Compound	Symmetry	Method	Formation energy [eV/atom]
K4PtTe4	Pmmm	optB86b-vdW	-0.8
NiMn₁₂Cl₂₁F₅	No. 1	r²SCAN+U+rVV10	-1.8